Formula, Space group, Theory, Remark, Result
CaIr, Pm-3m, r²SCAN, -, net magnetization 0.0 μB per atom
Na2NiPdF6, "P2_1/c, #14", GGA-PBE, -, net magnetization 0.0 μB per atom
Cs3Au2N3, "P-3m1, #164", HSE, -, calculated Eg (direct) 2.98 eV
CdFeI4, I-4, r²SCAN+U+rVV10, -, maximum local moment m_max 3.60 μB; magnetisation μ0M 0.00 T; energy by which FM order is favored over the best competing order -1 meV per magnetic atom
TlIrCl6, "F-43m, #216", r²SCAN, -, maximum local moment m_max 0.87 μB; magnetisation μ0M 0.10 T; magnitude of the spin polarisation P at the Fermi energy 100 %; energy by which FM order is favored over the best competing order 7 meV per magnetic atom
Li2TiAg2, "P4/nmm, #129", r²SCAN, -, net magnetization 0.0 μB per atom
RbNiCl3, "Pm-3m, #221", r²SCAN+U+rVV10, -, theoretical density 3.68 g/cm³
MgFeMoO4, "Imma, #74", r²SCAN+U, -, ΔHf -2.2 eV per atom
FeCrO3(PO4), "P1, #1", r²SCAN+U, -, theoretical density 3.33 g/cm³; E_hull (compound itself excluded from the hull) 22 meV atom⁻¹
CdUO4, Cmmm, GGA-PBE, -, calculated E_gap 2.0 eV
CsPdF3, P63/mmc, r²SCAN, -, cell volume per atom 17 Å^3/atom
Sr2CrRuO6, "R-3, #148", r²SCAN, -, theoretical density 6.02 g/cm³; E_hull (compound itself excluded from the hull) -50 meV atom⁻¹; E_coh 5.47 eV per atom
Y2InGe2, "P4/mbm, #127", r²SCAN, -, cell volume per atom 23 Å^3/atom
Rb2VCl4F, "P4/mmm, #123", r²SCAN+U, -, shear modulus of elasticity 12 GPa; Young's modulus 31 GPa
FeVO3F, "Cc, #9", r²SCAN+U, -, E_hull (compound itself excluded from the hull) 31 meV atom⁻¹
Li3AgGe, "R-3m, #166", r²SCAN+rVV10, -, cell volume per atom 15 Å^3/atom
MgZn2BeTe4, I-4, HSEsol, -, cell volume per atom 28 Å^3/atom
Cs4Ba3Mg10P10, "Amm2, #38", LAK, -, cell volume per atom 27 Å^3/atom
GaTaO4, "P2_1, #4", HSEsol, -, net magnetization 0.0 μB per atom
BaSrPtH6, "C222_1, #20", DD-r²SCANH with spin-orbit coupling, -, calculated E_gap 2.6 eV
InCr3V2S8, "Cm, #8", r²SCAN, the magnetic order is undecided, maximum local moment m_max 2.75 μB; magnetisation μ0M 0.32 T; magnitude of the spin polarisation P at the Fermi energy 100 %
NiMn2Cl6, "Pnnm, #58", r²SCAN+U, -, net magnetization 0.0 μB per atom
K2NiAs2, "Cmcm, #63", r²SCAN+rVV10, -, theoretical density 3.54 g/cm³; E_coh 2.93 eV per atom; DOS(EF) 0.458 per eV per atom
SrMgP2Se6, "P2_1, #4", r²SCAN+rVV10, -, net magnetization 0.0 μB per atom